Ruddlesden-Popper ZrBa₂O₄ (space group I4/mmm, No. 139), at 6 GPa | SOGGA | lowest zone-center optical phonon frequency (negative if imaginary): 92.49 cm-1 | average electronic part of the relative permittivity: 4.658 | n∞ (orientational average): 2.158 | optical birefringence (extraordinary minus ordinary): 0.047
Zn₃Pd₆Mo₂Cr (space group Cmmm, No. 65) | r²SCAN (remark: not the ground state) | lowest zone-center optical phonon frequency (negative if imaginary): 90.23 cm-1
Al₃P₂As (space group P3m1, No. 156) | LDA | lowest zone-center optical phonon frequency (negative if imaginary): 75.95 cm-1
TaNi (space group P4/nmm) | EAM (force field) | lowest zone-center optical phonon frequency (negative if imaginary): 109.4 cm-1
ZnS (zinc sulfide) (space group P3m1, No. 156), biaxially strained by +2% in the (112̄0) plane | PBEsol | lowest zone-center optical phonon frequency (negative if imaginary): 27.16 cm-1 | average electronic part of the relative permittivity: 6.107 | n∞ (orientational average): 2.471 [experiment: unstrained ZnS (ZnS type): electronic permittivity 5.07; unstrained ZnS (cubic, F-43m): refractive index 2.3 (at 1060 nm, 298 K)]
Sr2ZnTe2F2 (space group P-4m2) | r²SCAN | lowest zone-center optical phonon frequency (negative if imaginary): 64.20 cm-1
Nb8V (space group I4/mmm) | GFN1-xTB (tight binding) | lowest zone-center optical phonon frequency (negative if imaginary): 70.73 cm-1
GaZrSc (space group P4/nmm, No. 129) | PBEsol | lowest zone-center optical phonon frequency (negative if imaginary): 70.94 cm-1 | phonon-induced electrical resistivity parallel to the basal plane at 300 K: 37.56 μΩ cm | phonon-limited resistivity along the c axis at 300 K: 109.7 μΩ cm | electron-phonon coupling constant λ: 0.364 | mean free path of electrons at 300 K: 4.141 nm
Mn7S3Te4 (space group Imm2) | PBEsol (remark: not the ground state) | lowest zone-center optical phonon frequency (negative if imaginary): 26.19 cm-1
CoTa₂ (space group I4/mcm, No. 140), biaxially strained by -1% in the (110) plane | HSE06 | lowest zone-center optical phonon frequency (negative if imaginary): 65.98 cm-1
Sc₂GeN (space group P6₃/mmc, No. 194) | HSE06 | lowest zone-center optical phonon frequency (negative if imaginary): 90.93 cm-1
AlLiRb₂F₆ (space group P3̄m1, No. 164), biaxially strained by -1% in the (112̄0) plane | PBEsol | lowest zone-center optical phonon frequency (negative if imaginary): 38.95 cm-1
Bi₂Te₂O₇ (space group C2/m, No. 12) | r²SCAN | lowest zone-center optical phonon frequency (negative if imaginary): -63.33 cm-1 | average electronic part of the relative permittivity: 4.715 | n∞ (orientational average): 2.171
Ga₂PbS₂Se₂ (space group Cccm, No. 66) | HSE12 | lowest zone-center optical phonon frequency (negative if imaginary): 13.01 cm-1
ZrSeTe (space group C2/m, No. 12), ε_[100] = -1.6%, uniaxial | rVV10 | lowest zone-center optical phonon frequency (negative if imaginary): 62.56 cm-1
NbRu7 (space group Cmm2) | PET-OMat-S (machine-learned potential) | lowest zone-center optical phonon frequency (negative if imaginary): 110.8 cm-1
CuPt₆Sb (space group Fm3̄m, No. 225) | vdW-DF-C09 | lowest zone-center optical phonon frequency (negative if imaginary): 14.68 cm-1
TaCs₃S₂Se₂ (space group Fmm2, No. 42), biaxially strained by -2% in the (001) plane | PBEsol | lowest zone-center optical phonon frequency (negative if imaginary): 31.77 cm-1
Ge5Sn3C6 (space group Cm) | r²SCAN | lowest zone-center optical phonon frequency (negative if imaginary): 40.01 cm-1
K2Au2Se3S (space group Amm2) | PET-OMat-S (machine-learned potential) | lowest zone-center optical phonon frequency (negative if imaginary): 11.72 cm-1
Al₄InSbAs₄ (space group R3m, No. 160), biaxially strained by +1% in the (112̄0) plane | PBEsol | lowest zone-center optical phonon frequency (negative if imaginary): 36.72 cm-1
Sr₂CN₂F₂ (space group P3̄m1, No. 164), ε_[11̄00] = -1%, uniaxial | PBEsol | lowest zone-center optical phonon frequency (negative if imaginary): 70.42 cm-1
Pt8NiPd (space group P4/m) | PBEsol | lowest zone-center optical phonon frequency (negative if imaginary): 86.12 cm-1
beta-arsenic telluride, -4.5% uniaxial deformation along [0001], cell otherwise fixed | LDA | lowest zone-center optical phonon frequency (negative if imaginary): 52.52 cm-1
NbTaGa₂Ba₂O₁₀ (space group P1̄, No. 2), biaxially strained by -1.2% in the (001) plane | PBEsol | lowest zone-center optical phonon frequency (negative if imaginary): 53.11 cm-1 | average electronic part of the relative permittivity: 4.550 | n∞ (orientational average): 2.133
K4SeSO6 (space group P3m1), -1% biaxial strain in the (0001) plane | r2SCAN+D3(BJ) | lowest zone-center optical phonon frequency (negative if imaginary): -65.51 cm-1 | average electronic part of the relative permittivity: 2.494 | n∞ (orientational average): 1.579 | optical birefringence (extraordinary minus ordinary): -0.044
Zn₂Pt₂Ba (space group I4/mmm, No. 139), at 1 GPa | CHGNet 0.3.0 (machine-learned potential) | lowest zone-center optical phonon frequency (negative if imaginary): 29.10 cm-1
Pt₂RhRu (space group P4/mmm, No. 123) | BEEF-vdW | lowest zone-center optical phonon frequency (negative if imaginary): 121.0 cm-1
YGa (space group Cmcm) | r2SCAN+SOC | lowest zone-center optical phonon frequency (negative if imaginary): 100.7 cm-1
Zn₃AsI₃ (space group Pm, No. 6) | PBEsol | lowest zone-center optical phonon frequency (negative if imaginary): 33.60 cm-1 | average electronic part of the relative permittivity: 6.396 | n∞ (orientational average): 2.529
NiFeV₄ (space group P4/mmm, No. 123) | PET-OMat-S (machine-learned potential) | lowest zone-center optical phonon frequency (negative if imaginary): 110.0 cm-1
orthorhombic gadolinium scandate, ε_[001] = -2%, uniaxial | r²SCAN | lowest zone-center optical phonon frequency (negative if imaginary): 85.94 cm-1